Computed values

Calculations on a surface Mo atom (bonded to O and 10 Mo, and to O of the adsorbate; 1.1 Å below the adsorbate-free surface's top heavy atom; one of 2 alike) beside intact adsorbed OH on O(2×1)/Mo(110) with threefold-hollow adsorption at θ_O = 0.5 (adsorption density 0.89 nm⁻²) with RPBE ΔSCF on r2SCAN+rVV10 geometries yield a core-level Mo 3d5/2 binding energy (from the Fermi level, calibrated to one measured line) of 228.10 eV and a core-level Mo 3d5/2 binding-energy shift (relative to the substrate's own line) of 0.20 eV. With PBEsol ΔSCF on r2SCAN+rVV10 geometries, we obtain for a Mo atom (bonded to 2 O and 2 Cl) of gaseous dichlorodioxomolybdenum (MoO2Cl2) (isolated molecule) (remark: its lab check passed, but lacked some of these elements; its calibration, in a metal, may not carry over; functionals disagree widely; less sure for a transition metal in a compound) a core-level Mo 3d5/2 binding energy (from the vacuum level, calibrated to one measured line) of 239.14 eV. Calculations on a Mo atom (in Cl3H2MoN; bonded to N and 3 Cl, and to O of the surface) of the adsorbed product of the step O-MoCl4* + NH3 → O-MoCl3(NH2)* + HCl (earlier: MoCl5 binds at O-H and loses Cl as HCl) on α-cristobalite SiO2(101) with 4.9 single silanols per nm² (coverage 0.61 per nm²) with HSE06 ΔSCF on r2SCAN+rVV10 geometries (remark: its lab check passed, but had no case like this; its calibration, in a metal, may not carry over; the product may have lower forms; about the mean of a spin-split line; functionals disagree widely; less sure for a transition metal in a compound) yield a core-level Mo 3d5/2 binding energy (from the vacuum level of the adsorbate-free surface, calibrated to one measured line) of 238.81 eV.